DFT results

gold adatom defect on an unsupported 2H-WSe2 monolayer with 2% in-plane biaxial tensile strain | dielectric-dependent range-separated hybrid r2SCAN | thermodynamically stable charge state with the Fermi level at mid-gap: 0.00 e | largest stable q (signed): 1 e | most negative stable charge state: -1 e